Simulation summary

Calculations on SnGeCSi$_9$ (No. 8) with r²SCAN+rVV10 (remark: doubtful: it includes the strain energy of another functional's geometry) yield a ΔE$_{mix}$ vs. Cm SnGe$_2$Si$_9$ and Cm SnC$_2$Si$_9$ of -9.127 meV atom⁻¹.